With HSE, we obtain for a defect pair of a native oxygen interstitial and a native oxygen interstitial in HZO in Pc, No. 7 (ordered arrangement of the alloy atoms) (remark: the host may rearrange around O_i–O_i(+4); O_i–O_i(+4) may not be converged; the host may rearrange around O_i(+2)) a pair binding energy for Fermi level at the host's own trapped hole's level (> 0 is attractive) of 0.20 eV. Calculations on a defect pair of antimony at the tin position and a tin vacancy defect in rutile tin dioxide in P4₂/mnm, No. 136 with r²SCAN (remark: Sb_Sn–v_Sn can rearrange into a lower defect; v_Sn can rearrange into a lower defect) yield a pair binding energy for (Sb_Sn-Vac_Sn)′′ formed from Sb_Sn• + Vac_Sn′′′ (> 0 is attractive) of 1.65 eV.